## ordered Sn₀.₇₅Ge₀.₂₅ in No. 115
DFT-r2SCAN results
bulk modulus B: 48 GPa

## Pt₅Cr in No. 65
DFT-r2SCAN results
formation energy per atom: -0.24 eV per atom

## hexagonal InFeO₃
HSEsol results
calculated electronic band gap: 3.01 eV

## orthorhombic TaLaO₄, (081) facet
DFT-r2SCAN results
remark: perhaps lowered by a distortion
specific surface energy: 1.04 J/m^2

## Ta2OsAl3 in P63/mmc
DFT-r2SCAN results
minimum anti-site pair energy: 0.33 eV

## ZrCu4Si2 in P42/mnm, (211) surface
RPBE results
remark: on (211), nearest to Si and Zr
RPBE energy barrier for H₂O dissociation from the molecularly adsorbed state: 0.61 eV
RPBE energy of the H₂O dissociation transition state relative to the gas-phase molecule and clean surface: -0.05 eV
E_ads(dissociated H₂O, adjacent fragments, RPBE): -0.82 eV

## Sc2In2S in R-3m, (10-11) surface
DFT-r2SCAN results
work function φ: 3.28 eV

## Li3Ni4SbO8 in P-1, (1-12) surface, slab: large
the study of adsorption in HSE06+D4 (starting from r2SCAN's structures) results
adsorption energy ΔE_H calculated with HSE06+D4: 0.77 eV